DFT results

We ran DFT (r2SCAN) on non-crystalline Fe$_{0.46}$Co$_{0.31}$B$_{0.23}$ (remark: a learned potential made the glass) and found that its Young's modulus (Y) is 169.406 GPa. We ran DFT (r2SCAN) on amorphous Fe70B24Nb6 (remark: a learned potential made the glass; the density missed its lab check) and found that its Young's modulus (Y) is 169.242 GPa, its mean coordination by solid-angle shells is 12.010 and its mean bond length by solid-angle shells is 2.477 Å. When non-crystalline Ti$_{0.7}$Zr$_{0.22}$Cu$_{0.08}$ is calculated with DFT (r2SCAN) (remark: a learned potential made the glass; the density missed its lab check), the Young's modulus (Y) is 70.434 GPa, the mean coordination by solid-angle shells is 12.077 and the mean bond length by solid-angle shells is 2.937 Å. When non-crystalline Fe$_{0.61}$B$_{0.22}$Ga$_{0.17}$ is calculated with DFT (r2SCAN) (remark: a learned potential made the glass), the Young's modulus (Y) is 127.767 GPa. We ran DFT (r2SCAN) on non-crystalline Zr$_{0.71}$Ni$_{0.29}$ (remark: a learned potential made the glass) and found that its Young's modulus (Y) is 59.476 GPa. When Fe$_{0.56}$B$_{0.22}$P$_{0.22}$ glass is calculated with DFT (r2SCAN) (remark: a learned potential made the glass), the Young's modulus (Y) is 146.664 GPa. When amorphous Fe77Si12Zr11 is calculated with DFT (r2SCAN) (remark: a learned potential made the glass; the density missed its lab check), the Young's modulus (Y) is 118.766 GPa, the mean coordination by solid-angle shells is 12.375 and the mean bond length by solid-angle shells is 2.648 Å. We ran DFT (r2SCAN) on non-crystalline Fe$_{0.81}$B$_{0.11}$Co$_{0.08}$ (remark: a learned potential made the glass) and found that its Young's modulus (Y) is 142.446 GPa.